PBE run on BiAlCa4 (#99), Na-on-Ca substitution (Na_Ca) (5-fold site), 1 out of 16 finished: a = 4.887 angstrom, cell length c = 8.443 angstrom, average distance from the impurity site to the 5 nearest atoms = 3.553 angstrom, relative change in volume per atom = 0.728 %
PBE run on Ti2CGe MAX phase (#194), vanadium-on-Ti substitution, 1 out of 16 finished: a = 3.080 angstrom, cell length c = 12.99 angstrom, average distance from the impurity site to the 3 nearest atoms = 2.070 angstrom, relative change in volume per atom = -0.837 %
PBE run on Ga3AsSb2 (#156), Se-on-As substitution (Se_As), 1 out of 4 finished: a = 4.330 angstrom, cell length c = 10.50 angstrom, average distance from the impurity site to the 4 nearest atoms = 2.664 angstrom, relative change in volume per atom = 1.591 %
PBE+D3(BJ) run on ZrSeTe (#187), As-on-Te substitution (As_Te), doped with 12.5% arsenic finished: a = 3.786 angstrom, cell length c = 13.02 angstrom, average distance from the impurity site to the 3 nearest atoms = 2.624 angstrom, relative change in volume per atom = 0.997 %